First-principles data

| Compound | Case | Method | Remark | Result |
|---|---|---|---|---|
| dried amorphous SiO2 surface with strained, exposed Si and a free OH density of 1.4 nm⁻² | surface O atom (bonded to H and Si, and to Al of the adsorbate; 0.3 Å below the adsorbate-free surface's top heavy atom) beside intact adsorbed AlCl3, adsorbate coverage of 0.69 per nm² | r²SCAN+rVV10 | one small patch, and a learned potential made the glass; the surface is metastable, as it has a lower form; at best metastable, as a reacted form is lower | interatomic distance between bonded O and H atoms 0.97 Å; interatomic distance between bonded O and Si atoms 1.69 Å; substrate–adsorbate bond distance d(O–Al) 1.91 Å |
| H-covered Si(001)-2×1 | reaction SiHSiH3(g) + H* → SiH2(SiH3)* (insertion in a surface bond) at a surface Ge atom next to Ge, 2.36 nm² cell | HSE06-D3(BJ)//r²SCAN+rVV10 | not checked against measurements; a structure isn't fully relaxed | reaction energy from separated reactants to product -3.25 eV |